First-principles data

When the (11-20) face of ScSnO2 (space group R-3m, No. 166) (6.4 Å thick) is calculated with PBEsol, the VBM depth below vacuum is 3.78 eV.

We ran r2SCAN on the (11-20) surface of Cd3ZnS3Te (space group R3m) (8.3 Å film) (remark: doubtful: it includes the strain energy of another functional's geometry) and found that its surface energy γ is 0.62 J/m².

When a slab model of the (001) surface of Ca3Ni4In4 (~8 Å thick, indexed on the ordered crystal's axes, outermost In replaced by Ga) is calculated with LDA, the work function Φ is 4.00 eV.

We ran PET-OMAD-S (machine-learned potential) on Pb substituting for In (site 2 of 4) in AuInSn (space group Cm, No. 8) (1/12 substitution) and found that its ΔE_sub is 0.38 eV.

When Ti2Ni (space group I4/mcm) is calculated with r2SCAN, the formation energy is -0.27 eV per atom. In experiments on Ti2Ni (Fd-3m), the formation enthalpy is -20 kcal/mol (298 K).

When the (11-20) face of Zr4GeC2As (space group P-6m2, No. 187) (5.0 Å thick) is calculated with r2SCAN, the surface energy γ is 2.02 J/m².

We ran HSE03 on the (001) surface of InHBr (space group C2/m) (4.5 Å film) and found that its conduction band minimum below the vacuum level is 2.39 eV.

When Pd substituting for V in L10 VIr (space group P4/mmm) (1 in 16) is calculated with optB88-vdW, the density of states within about 0.4 eV of the Fermi energy is 1.032 states/eV per atom, the spin polarization ratio near the Fermi energy is -1.31 %, the net μ_spin per cell is 1.83 Bohr magnetons and the largest local spin magnetic moment μ_spin is 0.649 Bohr magnetons.